First-principles data

formula  symmetry  functional  formation energy [eV/atom]
V2OCl4  P42/m  r2SCAN+U+rVV10  -1.72